Computed values

TASK predicts that chalcopyrite CdSiAs2 (I-42d) (-2.25% biaxial strain in the (100) plane) has a mean electron effective mass of 0.25 electron masses. r2SCAN+rVV10 gives PoAsBr (P3m1) a mean electron effective mass of 0.19 electron masses. WC gives BaSr2Sc4O9 (R-3m) a mean electron effective mass of 0.60 electron masses. rev-vdW-DF2 gives Sb4SSe3Te2 (R3m) (-3% biaxial strain in the (0001) plane) (remark: doubtful: the gap is so narrow that the bands may be inverted) a mean electron effective mass of 0.16 electron masses. PBEsol gives Cd5SSeTe3 (Cm) a mean electron effective mass of 0.05 electron masses. GLLB-SC gives Cd5ZnSSe5 (P3m1) a mean electron effective mass of 0.11 electron masses. r2SCAN predicts that AgBC4PN3 (R3m) (under uniaxial strain of -2.4% in the [11-20] direction) (remark: doubtful) has a mean electron effective mass of 3.36 electron masses. optB88-vdW predicts that KHBr2 (I4/mcm) (+3% shear deformation between [001] and [100]) has a mean electron effective mass of 0.34 electron masses. LDA predicts that GaAlP2 (P3m1) (under biaxial strain of -2% in the (0001) plane) has a mean electron effective mass of 0.27 electron masses. r2SCAN gives MgAg2SiTe4 (I-42m) (under uniaxial strain of -1% in the [110] direction) a mean electron effective mass of 0.15 electron masses. r2SCAN gives BaAl2O4 (P6322) (+1.2% biaxial strain in the (0001) plane) a mean electron effective mass of 0.46 electron masses. mBJ predicts that SbGaO3 (Pm-3m) has a mean electron effective mass of 0.22 electron masses. TASK predicts that Sr5Bi2OTe (P4/mmm) has a mean electron effective mass of 0.29 electron masses. r2SCAN+D3(BJ) predicts that In5GaSe6 (Cm) has a mean electron effective mass of 0.12 electron masses. PBEsol+D3(BJ) predicts that CH4As2Te (P21/c) has a mean electron effective mass of 0.95 electron masses. HSE06+D3 predicts that C10H8I2N2Pt (C2/c) (remark: doubtful) has a mean electron effective mass of 2.63 electron masses. rVV10 predicts that C7H3IN4 (P21) (P = 1.5 GPa) has a mean electron effective mass of 4.01 electron masses. HISS gives C16H6F4N2O2 (P21/c) (P = 2 GPa) a mean electron effective mass of 3.81 electron masses. HISS gives alpha-NiMoO4 (C2/m) (remark: doubtful) a mean electron effective mass of 3.66 electron masses. PBEsol predicts that BaPbSeTe (R3m) has a mean electron effective mass of 0.20 electron masses. r2SCAN gives monoclinic Y2O3 (C2/m) (under biaxial strain of +1.5% in the (010) plane) a mean electron effective mass of 1.11 electron masses. TPSS predicts that RbCaH3 (Pm-3m) (+0.8% biaxial strain in the (001) plane) has a mean electron effective mass of 0.51 electron masses. r2SCAN predicts that tetragonal PbTiO3 (P4mm) (+0.75% shear deformation between [110] and [001]) (remark: doubtful) has a mean electron effective mass of 0.99 electron masses. r2SCAN+D3(BJ) predicts that GaSnO3 (P-31m) has a mean electron effective mass of 0.26 electron masses.